First-principles data

crystal & symmetry & case & functional & remark & A_iso(²⁹Si) [MHz] & axial component b of the ²⁹Si hyperfine tensor (A∥ = a + 2b) [MHz] \\
\hline
4H-carborundum & - & Si_C-Ti_Si associate, 4H polytype, charge +3, spin 1/2, on the quasi-cubic site of C and the quasi-cubic site of Si, about Cs symmetry, nucleus: Si with 4 C at 1.88 to 1.91 Å, 5.08 Å from the atom with the most spin, mean of 2 alike & DD-PBE0 on HSE06 geometries & the ground state is unsure; the isotropic part lacks core polarization & -13.0 & -2.38 \\
diamond cubic elemental silicon & Fd-3m, No. 227 & Au_Si-Ga_Si associate, charge +1, spin 1/2, about Cs symmetry, nucleus: Si with 4 Si at 2.36 Å, 3.78 Å from the atom with the most spin & DD-PBE0 on HSE06 geometries & the isotropic part lacks core polarization & -8.41 & -2.95 \\